HSE06+D3(BJ) gives O_i near the a-SiO₂/1L-MoS₂ interface (0.1 Å into the monolayer MoS2 from interface 1, bonded to 1 S at charge 0, bonded to 1 S at charge -2) (remark: one site in one model) a total spin moment in charge state -2 of 0.00 μ_B, a d(O–S), shortest bond of the O atom, q = -2 of 1.500 Å and a Q(O) from IAO analysis, charge state -2 of -0.89 e.

HSE06 hybrid DFT gives a near-interface N vacancy with incorporated H in the Si₃N₄/Si(001) stack (2.1 Å deep in a-Si₃N₄, measured from interface 1) (remark: one site in one model; the defect moves or rebonds away from this site) a total spin moment in charge state 0 of 0.00 μ_B, a d(H–Si), shortest bond of the H atom, q = 0 of 1.476 Å and a Q(H) from IAO analysis, charge state 0 of -0.16 e.

HSE06 hybrid DFT predicts that an N dangling bond (backed by two Si) with O in place of the N near the interface of SiO2 on Si3N4 (0.4 Å into the amorphous Si3N4 from interface 1) (remark: one site in one model) has a total spin moment in charge state 0 of 0.00 μ_B, a d(O–Si), shortest bond of the O atom, q = 0 of 1.630 Å and a Q(O) from IAO analysis, charge state 0 of -0.90 e.

RPBE-D3(0) on r2SCAN+rVV10 geometries gives free-standing monolayer 1H-MoS2 with a vacancy of one Mo and all its six S neighbours (repeating cell of 74 sheet atoms) a net spin magnetic moment μs of 6 μ_B.

HSE06 hybrid DFT gives an interstitial Ge atom close to the interface of HfO₂/SiO₂ with Si₀.₇₅Ge₀.₂₅(001) pseudomorphically strained to Si (2.3 Å into the amorphous SiO2 from interface 4, the lower (001) face of Si0.75Ge0.25 against SiO2, bonded to 3 O at charge +2, bonded to 1 H + 1 O + 1 Si at charge 0) (remark: one site in one model) a total spin moment in charge state +2 of 0.00 μ_B, a d(Ge–O), shortest bond of the Ge atom, q = +2 of 1.919 Å and a Q(Ge) from IAO analysis, charge state +2 of 0.94 e.

HSE06 hybrid DFT predicts that an O monovacancy close to the am-SiO₂/beta-Ga₂O₃(2̄01) heterointerface (distance to interface 2 = 4.2 Å, in a-SiO₂, Si coordination number 2) (remark: one site in one model) has a total spin moment in charge state +2 of 0.00 μ_B and a shortest Si-Si distance across the vacancy in charge state +2 of 5.22 Å.

rev-vdW-DF2 on r2SCAN+rVV10 geometries gives one Br atom on free-standing pristine monolayer 1H-WSe2 (where it lands) a net spin magnetic moment μs of 1 μ_B.

HSE06 hybrid DFT gives interstitial oxygen close to the interface of m-HfO₂(001) with amorphous SiO₂ (host a-SiO₂, depth from interface 2: 0.1 Å, bonded neighbors: 2 Si at q = 0, 2 Si at q = -2) (remark: one site in one model; the defect moves or rebonds away from this site; its depth differs with its charge) a total spin moment in charge state -2 of 0.00 μ_B, a d(O–Si), shortest bond of the O atom, q = -2 of 1.614 Å and a Q(O) from IAO analysis, charge state -2 of -0.91 e.

HSE06 hybrid DFT gives Hf_Ga near the a-HfO₂/a-InGa₃Zn₂O₈ interface (distance to interface 1 = 6.2 Å, in a-InGa₃Zn₂O₈, O coordination number 5) (remark: one site in one model) a total spin moment in charge state +1 of 0.00 μ_B, a d(Hf–O), shortest bond of the Hf atom, q = +1 of 1.976 Å and a Q(Hf) from IAO analysis, charge state +1 of 1.61 e.

HSE06 hybrid DFT predicts that an In vacancy with added 2 H near the interface of amorphous HfO2 on amorphous In2O3 (0.8 Å into the amorphous In2O3 from interface 1) (remark: one site in one model) has a total spin moment in charge state 0 of 1 μ_B and a largest local magnetic moment by Hirshfeld analysis, on O, charge state 0 of 0.69 μ_B.

HSE06 hybrid DFT predicts that a C dangling bond (backed by three Si, a C adatom over a second-layer C) with added H near the interface of nitrided SiO2 on the polar faces of 4H-SiC (d = 0.4 Å into nitrided a-SiO₂, interface 1 (4H-SiC Si face, (0001))) (remark: one site in one model) has a total spin moment in charge state 0 of 0.00 μ_B.

HSE06 hybrid DFT predicts that Zn_Al near the a-Al₂O₃/a-InGa₃Zn₂O₈ interface (distance to interface 2 = 0.2 Å, in a-Al₂O₃, O coordination number 4) (remark: one site in one model) has a total spin moment in charge state 0 of 1 μ_B, a d(Zn–O), shortest bond of the Zn atom, q = 0 of 1.890 Å, a Q(Zn) from IAO analysis, charge state 0 of 1.55 e and a largest local magnetic moment by Hirshfeld analysis, on O, charge state 0 of 0.48 μ_B.